Within RPBE on rescaled rev-vdW-DF2 geometries, Ta in place of one Al atom in the top plane of the Al-terminated NiAl(100) surface (remark: the same calculation in rev-vdW-DF2 missed its lab check on pure metals; the clean slab may be magnetic) is found to have a substitution energy E<sub>sub</sub> (Ta on the Al site, elemental solid reference states) of 1.50 eV.

Within r2SCAN+rVV10, the reaction Ga(C2H5)3(g) → Ga(C2H5)2* + C2H5* (dissociative adsorption; Ga(C2H5)2 goes to the Ge rest atom and C2H5 to the Ge adatom) at an adatom and the nearest rest atom (bare Ge and bare Ge) on clean Ge(111)-2×2 with adatoms (1.66 nm² cell) is found to have a R(Ga-Ge) in the transition-state geometry, new bond of 2.57 Å, a R(C-Ge) in the transition-state geometry, new bond of 2.49 Å, a d(Ga–C) at the TS (bond cleaved) of 2.19 Å and a lower limit of the transition-state imaginary frequency of 307 1/cm.

Within HSE, Pd substituting for Al (Pd<sub>Al</sub>) in luzonite Ga<sub>0.75</sub>Al<sub>0.25</sub>As [P-43m, no. 215] (alloy with an ordered atomic arrangement) is found to have a nearest-neighbor Pd-As distance (charge state +1) of 2.40 Å, an off-centre displacement of the Pd atom at charge +1 of 0.24 Å, a nearest-neighbor Pd-As distance (charge state 0) of 2.40 Å, an off-centre displacement of the Pd atom at charge 0 of 0.26 Å, a nearest-neighbor Pd-As distance (charge state -2) of 2.43 Å and an off-centre displacement of the Pd atom at charge -2 of 0.01 Å.

Vacancy-mediated Au diffusion in WC [P-6m2, no. 187] (C-site substitutional–vacancy pair, vacancy also on the C site) was studied in optB86b-vdW on r2SCAN geometries (remark: the same calculation in r2SCAN missed its lab check; an upper bound), where its activation energy of diffusion at a fixed vacancy concentration equals 3.03 eV.

the elementary step Si<sub>3</sub>H<sub>8</sub>(ads) + Cl(ads) → SiH<sub>3</sub>SiH<sub>2</sub>SiH<sub>2</sub>(ads) + HCl(ads) on Si-terminated NiSi<sub>2</sub>(111) at a precoverage of 8.7 Cl nm⁻² (slab cell with a surface area of 1.15 nm²) was studied in rev-vdW-DF2 (remark: this method missed its lab check on clean surfaces' barriers; the barrier may be too high, as the path starts above the reactants' lowest state; the surface itself rearranges; the layer rearranges into a higher form than its reference, and a lower one may exist; only an estimate, as no saddle converged), where its change in transition-state energy from the clean surface, with both energies relative to the gas equals 2.42 eV.

Within optB86b-vdW, a 5-layer stack of WS2 in AbA BcB AbA BcB CbC stacking (sites lettered from the bottom, anions in capitals) (remark: not checked against measurements; this method probably binds layers somewhat too strongly) is found to have an interlayer binding energy E<sub>b</sub> per interface of 25.18 meV/Å^2.

Within r2SCAN+rVV10 on rev-vdW-DF2 geometries, an ordered monolayer of the thiol C6HF5S (R-SH → RS* + H*, R = pentafluorophenyl, H* on a surface anion) on bare rutile SnO2(110) (2.33 molecules per nm², 1 per cell) (remark: this kind of calculation missed its lab check; sensitive to the slab's thickness; such changes were mostly too negative) is found to have a Φ<sub>coated</sub> − Φ<sub>uncoated</sub> (step in E<sub>vac</sub> at zero band bending) of -0.31 eV.

Within r²SCAN, an O atom (bonded to 2 Ga and 1 Zn at 1.82 to 1.89 Å) in amorphous gallium zinc oxide with an atomic Ga:Zn ratio of 2:1 (pristine structure from quench run 5) (remark: such values missed their lab check; a learned potential made the glass) is found to have a nuclear quadrupole coupling constant C_Q of ¹⁷O of 5.28 MHz and a quadrupolar asymmetry parameter η<sub>Q</sub> of 0.53.

A Ga atom (neighbours O at 1.83, 1.89 and 1.90 Å; H at 1.53 Å; nearest metal Ga at 2.88 Å; 1.53 Å from the defect) at interstitial H (charge -1; as H on metal; nearest metals Ga at 1.5 Å, In at 2.5 Å, Ga at 2.6 Å, Ga at 3.1 Å and In at 3.4 Å) in amorphous indium gallium oxide with an atomic In:Ga ratio of 2:1 was studied in LAK on r2SCAN geometries (remark: such values missed their lab check; a learned potential made the glass; usually not the lowest form at this charge; includes a lasting rearrangement of the glass), where its ⁷¹Ga QCC (C_Q) equals -29.2 MHz and its quadrupolar asymmetry parameter η<sub>Q</sub> equals 0.27.

A C atom (in C5H7O2; bonded to O and 2 C; one of 2 alike) of reacted acetylacetone (enol) (split into C5H7O2 (on Si) and H (on N)) on bare (10-10) face of beta-Si<sub>3</sub>N<sub>4</sub> (adsorbed at a surface density of 0.76 × 10¹⁴ per cm²) was studied in PBEsol ΔSCF on r2SCAN+rVV10 geometries (remark: its lab check passed, but had no case like this; other products may be lower; less sure, as electrons probably drifted into a level that the hole pulls down), where its C 1s core ionization energy (relative to the vacuum level of the surface with no adsorbate, calibrated using one experimental peak) equals 292.23 eV.

The reaction Ti* + 4 F* + H2(g) → Ti vacancy + TiHF3(g) + HF(g) at a top Ti atom (originally bonded to 4 O and 2 F) on fluorinated anatase TiO<sub>2</sub>(101), with 10.3 F per nm² (1.16 nm² slab cell) was studied in rev-vdW-DF2//r2SCAN+rVV10 (remark: r2SCAN+rVV10 missed its lab check on which materials etch), where its energy of the overall reaction per atom removed equals 4.87 eV.

Within RPBE, boron solute at the Σ11[1-10](113) symmetrical tilt grain boundary in face-centered cubic silver (one impurity atom per 0.70 nm²) (remark: the same calculation in r2SCAN missed its lab check) is found to have an impurity segregation energy at the preferred site with respect to an interstitial position in bulk Ag (negative = exothermic) of -0.37 eV.